crystal; space group; method; electron effective mass [mₑ]; measured
CsZnCl3; C2/m; r²SCAN+rVV10; 0.46; -
GaZnFrF6; Imma, No. 74; r2SCAN; 0.45; -
MoLa3N5; I4/mcm, No. 140; r2SCAN; 1.20; -
RbGdF4; P4/mmm; r2SCAN; 25.00; -
URb2S4; I4/mmm, No. 139; r²SCAN+rVV10; 2.30; -
Rb2Al2O7H6; Aea2, No. 41; r2SCAN; 0.47; -
manganese dioxide; R-3m, No. 166; r²SCAN+U+rVV10; 0.98; -
O3-type NaCrS2; R-3m; r2SCAN; 0.76; -
AgRhS2O8; C2/m, No. 12; r2SCAN; 1.90; -
GaMnNd3S7; P6_3, No. 173; r2SCAN; 2.70; -
zinc sulphide; P3m1, No. 156; r2SCAN; 0.21; ZnS (phase not stated): electron mass = 0.28 m_e (300 K)
AgCdAlTe3; Cm; r²SCAN+rVV10; 0.14; -
AgCu3S2; Ibam; r2SCAN; 0.25; -
MgSbO2Cl; P2_1/m, No. 11; r²SCAN+rVV10; 0.86; -
gold monosulfide; C2/m, No. 12; r²SCAN+rVV10; 0.33; -
RbMnRuCl6; P312; r²SCAN+U+rVV10; 5.40; -
Ag2CO2Br2; C2/m, No. 12; r²SCAN+rVV10; 0.50; -
BaEu2Si3O10; P21/m; r2SCAN; 38.00; -
Ta10CoBa4O30; Imm2, No. 44; r²SCAN+U; 0.62; -
AuPdAg2Cl6; P1, No. 1; r²SCAN+rVV10; 14.00; -
BaB2C2; I4/mcm, No. 140; r2SCAN; 0.72; -
PmCeNa2S4; P2/m, No. 10; r2SCAN; 0.86; -
C18H18N2; P-1, No. 2; r²SCAN+rVV10; 13.00; -
Mn2Li14Se9; P-3, No. 147; r2SCAN; 1.10; -